{"compound": "Rh₂CdGa", "space_group": "P4/mmm", "method": "r2SCAN", "cell volume per atom [Å3/atom]": 14.8}
{"compound": "Ni₄Ta₂O₉", "space_group": "P3̄c1", "method": "r2SCAN", "cell volume per atom [Å3/atom]": 10.5}
{"compound": "Ag₂Ga₂SeS₃", "space_group": "C2", "method": "r²SCAN+rVV10", "cell volume per atom [Å3/atom]": 22.0}
{"compound": "ZrSn₂Se₄", "space_group": "Pbam", "method": "r²SCAN+rVV10", "cell volume per atom [Å3/atom]": 28.5}
{"compound": "Rb₂Pb₂Se₃", "space_group": "C2/c", "method": "r2SCAN", "cell volume per atom [Å3/atom]": 35.2}
{"compound": "Nb₂Mo₂C₃", "space_group": "C2/m", "method": "r2SCAN", "cell volume per atom [Å3/atom]": 12.1}
{"compound": "PtZnGe", "space_group": "F4̄3m", "method": "r2SCAN", "cell volume per atom [Å3/atom]": 17.3}
{"compound": "KCuZnTe₂", "space_group": "Pnma", "method": "r2SCAN", "cell volume per atom [Å3/atom]": 26.5}